Simulation summary

Calculations on a neutral Al antisite on the Au site (Al_Au) (site 1 of 3) in Ba4Au3Al in Pmm2 (32-atom cell) with PBEsol yield a density of states within about 0.4 eV of the Fermi level of 0.802 states/eV per atom.
With PBEsol, we obtain for a (001)-cut slab of Au3Ag4 (about 12 Å thick, with Pd for the outermost Ag) a mean distance to the nearest neighbour of 2.741 Å, a height between the outermost atoms of 10.59 Å and a distance from a replaced site to the nearest atom of the rest of the film of 2.716 Å.